Computed values

Task: estimate the rev-vdW-DF2+SOC result for L21 MnCo$_{2}$Ge (uniaxially strained by +0.8% along [111]).
Answer: mean density of states in a window of roughly ±0.2 eV centred on E$_{F}$ 0.313 states/eV per atom, highest spin magnetic moment among all atomic sites 3.004 Bohr magnetons and maximum magnitude of the site-projected orbital moment 0.029 Bohr magnetons
In the lab, unstrained MnCo2Ge (Fm-3m) shows an ordered moment of 3.61 μB (for Mn, spin moment, neutron scattering).

Task: estimate the SevenNet-0 (machine-learned potential) result for trigonal CaSiSeO$_{6}$ (P312).
Answer: single-crystal elastic constant C44 44.77 GPa, isotropic Poisson ratio (VRH) 0.275, speed of sound (longitudinal, polycrystalline) 7.281 km/s, speed of sound (shear waves, polycrystal) 4.057 km/s and Debye temperature (elastic) 598.2 K

Task: estimate the HSE result for rhombohedral Pb$_{3}$SnSe$_{4}$ (R$\bar{3}$m) (under biaxial strain of -1% in the (0001) plane).
Answer: computed E$_{g}$ 0.31 eV

Task: estimate the r²SCAN result for tetragonal MgSn$_{8}$ (I4/mmm) (in the MgIn$_{8}$ lattice) (remark: doubtful).
Answer: mean density of states in a window of roughly ±0.2 eV centred on E$_{F}$ 0.520 states/eV per atom

Task: estimate the TASK result for tetragonal CoMn$_{3}$Ni$_{4}$ (P4/mmm) (remark: not the ground state).
Answer: computed E$_{g}$ 0.00 eV

Q: What does GW (G0W0 from HSE06) give for β-BaZrF$_{6}$ ((001) biaxial strain, ε$_{∥}$ = +3%, ε$_{⊥}$ = 0)?
A: The computed minimum direct band gap is 11.01 eV.

Q: What does optB88-vdW give for Co3CuAl2 (P4mm) (-3% biaxial strain in the (001) plane)?
A: The mean atomic volume is 11.5 A^3/atom.

Q: What does r²SCAN give for Mo2SbP (Pmn21)?
A: The e-ph coupling constant is 0.563 and the electronic mean free path at room temperature is 3.095 nm.